Calculated properties

* ordered Zr$_{0.25}$Ti$_{0.75}$Si in Pmc2$_{1}$, ordered Pmc21 structure with 30% unlike-atom pairs: r2SCAN volume per atom 15.6 Å³/atom